LiSrPd4 in Cmmm, (131) surface by LDA -> E_surf 1.34 J m⁻²
ilmenite-type CuVO3 in R-3, (0001) surface by r²SCAN+rVV10 -> E_surf 0.77 J m⁻²
Si: silicon with 2 C, 1 Ge and 1 H added, and 1 Si removed, in charge state −1, structure ca52a8 by our DFT code (PBEsol) -> energy difference ΔE with respect to the starting configuration -0.52 eV
crystal of GaP with zinc doping of 10^15.15 per cm³, thermally annealed at 475 °C following 475 °C growth at anion share 0.55 under hydrogen at 10^−1 bar by VASP (PBEsol with hybrid band edges) -> log10 of the hole concentration in cm⁻³ 15.15, thermodynamic supersaturation -0.830 eV